DFT (r2SCAN) run on PbSnSe2 (P4/mmm), under biaxial strain of +0.8% in the (001) plane finished: strain normal to the (001) plane = -0.166 %
DFT (r2SCAN) run on Ti4Fe (I4/m), under biaxial strain of +1.6% in the (001) plane finished: strain normal to the (001) plane = -1.005 %
DFT (r2SCAN) run on Ba2InO3F (P4/nmm), under biaxial strain of +2% in the (001) plane finished: strain normal to the (001) plane = -1.848 %
DFT (r2SCAN) run on FePd (iron palladium) (I41/amd), under biaxial strain of +0.5% in the (001) plane finished: strain normal to the (001) plane = -0.668 %
hybrid DFT (HSE06) run on AgMn2InTe4 (I-42m), under biaxial strain of -0.75% in the (001) plane finished: strain normal to the (001) plane = 0.981 %
DFT (r2SCAN) run on ZnHfN2 (I-42d), +2.4% biaxial strain in the (001) plane finished: strain normal to the (001) plane = -3.011 %
DFT (r2SCAN) run on LaScPt2Zn (I-4m2), +1.5% biaxial strain in the (001) plane finished: strain normal to the (001) plane = -1.611 %
DFT (r2SCAN) run on Cr2Mn3Al (P4/mmm), +1.5% biaxial strain in the (001) plane finished: strain normal to the (001) plane = -0.922 %
DFT (r2SCAN) run on WPtAg (P4/nmm), under biaxial strain of -1.2% in the (001) plane finished: strain normal to the (001) plane = 1.177 %
DFT (r2SCAN) run on Co4Rh (I4/m), under biaxial strain of +1% in the (001) plane finished: strain normal to the (001) plane = -1.309 %
DFT (r2SCAN) run on Si2CGe (I-42d), under biaxial strain of -0.75% in the (001) plane finished: strain normal to the (001) plane = 0.559 %
DFT (r2SCAN) run on SiO2 (P21/c), -2.4% biaxial strain in the (001) plane (remark: doubtful: two programs disagree under PBEsol) finished: strain normal to the (001) plane = 0.130 %
DFT (r2SCAN) run on Ba3PtO4 (I4/mmm), under biaxial strain of +1% in the (001) plane finished: strain normal to the (001) plane = -0.522 %
DFT (r2SCAN) run on Zn2Cu (P4/nmm), under biaxial strain of -3.6% in the (001) plane finished: strain normal to the (001) plane = 6.750 %
DFT (r2SCAN) run on MgAuZn2Se4 (I-42m), -1.2% biaxial strain in the (001) plane finished: strain normal to the (001) plane = 1.467 %
DFT (PBEsol) run on Ti4Cr (I4/m), under biaxial strain of -1.5% in the (001) plane finished: strain normal to the (001) plane = 1.151 %